formula	space group	case	functional	result
As1 Ge2 Hg2 P3	C2	-	DFT (r2SCAN)	density 6.42 g/cm³; energy above competing phases 22 meV/atom; cohesive energy 2.72 eV/atom
O5 Si1 V2	Fddd	point defect Va_V[0]	r2SCAN+U	change of the net moment by a vacancy 1 μB
vanadium hemicarbide (V2C)	P-3m1	isolated Mg impurity	DFT (r2SCAN)	heat of solution of Mg on V's site 2.16 eV; heat of solution of Mg on V's site at saturation 2.16 eV; change of volume by one atom of Mg on V's site 4.0 Å³; binding energy of Mg on V's site with a vacancy 1.09 eV
NaLaSe2	R-3m	-	G0W0 with spin-orbit coupling	calculated band gap 3.26 eV
Ca1 Li9 Mg3	C2/m	-	DFT (r2SCAN)	volume 23.3 Å³/atom
Ba1 Hf1 O9 Si3	P-6c2	-	DFT (r2SCAN)	density 4.54 g/cm³; energy above competing phases -20 meV/atom; cohesive energy 6.74 eV/atom
O13 Sr5 V3	P63/m	-	DFT (r2SCAN)	shear modulus 32 GPa; Young's modulus 84 GPa
BeCdSn2As4	I-4	elements: metals	r2SCAN+rVV10	energy of the cheapest swap of two unlike atoms 0.13 eV